[HISS] CsRb₃Sc₄S₈ (R3m) (remark: doubtful: it includes the strain energy of another functional's geometry): ΔE_mix vs. R3m CsScS₂ and R3m RbScS₂ = 4.112 meV atom⁻¹